Simulation summary

Compound  Symmetry  System  Functional  Remark  Magnetic moment per atom [Bohr magnetons per atom]  measured
rhombohedral H6VO3F3  R3m  under an applied pressure of 1.5 GPa  DFT-PBEsol  -  0.15  -
L21 MnCo2Al  -  +0.8% (110) biaxial strain  DFT-r2SCAN  -  1.03  unstrained MnCo2Al (L2_1 Heusler, Fm-3m): saturation moment per atom 1.01 μB
monoclinic HfCr2TiN2  Pm  -  DFT-r2SCAN  doubtful  0.36  -
tetragonal Cs2CrClBr5  I4mm  collinear AFM, moments changing sign from one (110) plane to the next  AM05  -  0.00  -
tetragonal Ta10FeCo  I4/mmm  -  DFT-r2SCAN  -  0.11  -
tetragonal CrPd9Ag2  P4/mmm  ferromagnetically ordered  DFT-r2SCAN  doubtful  0.26  -
MgNi8  I4/mmm  spins ferromagnetic  DFT-r2SCAN  -  0.51  -
rhombohedral DyInCu3Au  R3m  -  GAM  -  0.79  -
MnZn  P4/mmm  spins parallel  PBEsol+SOC  -  1.39  -
tetragonal TaNiCo2  P4/mmm  -  DFT (LDA)  -  0.13  -
tetragonal EuPd2Si2  P4/nmm  -  DFT-PBEsol  -  1.36  -
Mn2SeTe  Cm  -  DFT-HSE06  -  0.00  -